Simulation summary

DFT-PBEsol gives a thin (100)-oriented layer of Ti2Pd2Ag (thickness: approx. 15 Å, indexing: ordered cell, substitution: Au for outermost Pd) an electronic density of states near the Fermi level (within about 0.2 eV) of 1.082 states/eV per atom, a spin polarization P close to the Fermi level of 8.04 % and a largest on-site spin moment of 0.793 Bohr magnetons.
DFT-HSE06 gives the neutral point defect Se_i in trigonal Hg3Zn5S5Se3 [No. 156] (calculated in a cell of 48 atoms) a computed widest DOS gap near the Fermi level E_F of 0.902 eV and a computed ε(lowest unoccupied) − ε(highest occupied) of 0.902 eV.